DFT results

Within PBE0-D3(BJ) on r2SCAN+rVV10 geometries, the reaction Ti-O + CH3OH → Ti-OCH3 + H-O of one molecule with one Ti-O bond in a-TiO₂ (one bond selected for low ETS, r = 2.08 Å, CN(attacked Ti) = 5 O, CN(leaving O) = 2 Ti, θ(Ti–O–Ti) = 143°) (remark: barely checked against measurements; a learned potential made the glass; other bonds change too; probably about 0.2 eV too low, to judge by coupled cluster on molecules; the search is unsure in glasses with a metal; the attacked bond doesn't fully break) is found to have a saddle-point energy (isolated molecule + pristine glass taken as zero) of 0.11 eV and a barrier to reaction from the molecule's energetically most favourable state beside the bond of 0.22 eV.

Within r2SCAN+rVV10, the reaction B-O + HBr → B-Br + H-O of one molecule with one B-O bond in BPSG with an atomic ratio B:P:Si = 3:2:14 (modeled as Si₂₈B₆P₄O₇₅) (for one 1.38 Å B–O bond chosen for a low-energy transition state, attacked B bonded to 3 O, leaving O bonded to 1 B and 1 Si with a bond angle of 127°) (remark: barely checked against measurements; the glass is a bond-switching model; probably about 0.2 eV too low, to judge by coupled cluster on molecules) is found to have a saddle-point energy (isolated molecule + pristine glass taken as zero) of 0.68 eV and a barrier to reaction from the molecule's energetically most favourable state beside the bond of 1.21 eV.

Within PBE0-D3(BJ) on r2SCAN+rVV10 geometries, the reaction Na-O + NH3 → Na-NH2 + H-O of one molecule with one Na-O bond in amorphous Na2Si2O5 (at one 2.27 Å bond picked for a low transition state, with the attacked Na bonded to 4 O, and the leaving O to 1 Si and 3 Na at angles of 88°, 120° and 139° to the bond) (remark: barely checked against measurements; a learned potential made the glass; other bonds change too; probably about 0.2 eV too low, to judge by coupled cluster on molecules; the search is unsure in glasses with a metal; includes a lasting rearrangement of the glass; a higher saddle may lie on the way) is found to have a saddle-point energy (isolated molecule + pristine glass taken as zero) of 0.38 eV.

Within r2SCAN on r2SCAN+rVV10 geometries, the reaction Si-CH3 + HBr → Si-Br + CH4 of one molecule with one Si-CH3 bond in hydrogenated amorphous silicon carbide (SiC:H) with 42% H (modelled as Si40C44H60) (at one 1.89 Å bond picked as typical, with the attacked Si bonded to 3 C and 1 Si, and the leaving C to 3 H and 1 Si at angles of 107°, 107° and 119° to the bond) (remark: barely checked against measurements; the glass is a bond-switching model; probably about 0.2 eV too low, to judge by coupled cluster on molecules; the highest of 2 saddles) is found to have a saddle-point energy (isolated molecule + pristine glass taken as zero) of 1.76 eV and a barrier to reaction from the molecule's energetically most favourable state beside the bond of 1.99 eV.